DFT results

HSE06 gives a sulfur-on-carbon substitution complexed with a carbon-on-silicon antisite defect in 4H-silicon carbide (4H polytype, charge +1, spin 1/2, on the hexagonal site of C and the quasi-cubic site of Si, about Cs symmetry, nucleus: C with 3 C at 1.56 to 1.58 Å, part of the defect and with the most spin) a ¹³C hyperfine A-tensor eigenvalue closest to zero of 46.3 MHz, an intermediate-magnitude principal value of the ¹³C hyperfine tensor of 46.4 MHz, a largest-magnitude principal value of the ¹³C hyperfine tensor of 226 MHz and a core polarisation term of the ¹³C isotropic HFCC of -72.6 MHz.